First-principles data

PdCo2Ti3Ge3 (#38) by DFT (PBE) (remark: doubtful: it includes the strain energy of another functional's geometry) => formation energy -0.56 eV/atom
Ga2Li2TeSe3 (#42) by r2SCAN+rVV10 (remark: doubtful: it includes the strain energy of another functional's geometry) => formation energy -0.94 eV/atom
AuTh (#63), V(Au)^{×} center, (001) biaxial strain ε = +1.5%, 24-atom cell, Au-rich limit by PET-MAD-S 1.6 (machine-learned potential) => formation energy 2.30 eV
Pb6SeTe5 (#164), Sb(Pb) center (site 3 of 3), 1 out of 18 by r2SCAN meta-GGA => substitution energy 1.78 eV